WC gives In incorporated on the Ca sublattice (In_{Ca}) in rhombohedral CaCdF4 (R-3m) (1 of 4 replaced) (remark: doubtful: it includes the strain energy of another functional's geometry) a substitution energy of 6.2 eV.